{"formula": "TiTaNiSi5", "sg": "P4/mmm, no. 123", "xc": "PBEsol+DMFT", "calculated band-gap energy [eV]": 0.00}
{"formula": "Pd3S", "sg": "Cmcm, no. 63", "case": "(010) in-plane biaxial strain of +2%", "xc": "PBEsol", "atomic volume [Å^3/atom]": 15.5}
{"formula": "C4H5NO4Se", "sg": "P-1, no. 2", "case": "at the lattice parameters of C4H5NO4S", "xc": "rVV10", "mean nearest-neighbour distance [Å]": 1.254, "average nearest-neighbor distance at the 2-coordinate Se site [Å]": 1.631}
{"formula": "CO2", "sg": "Pnma, no. 62", "case": "at a pressure of 2 GPa", "xc": "LDA", "lowest optical-branch frequency at the BZ center (negative for an imaginary mode) [cm^-1]": 88.48}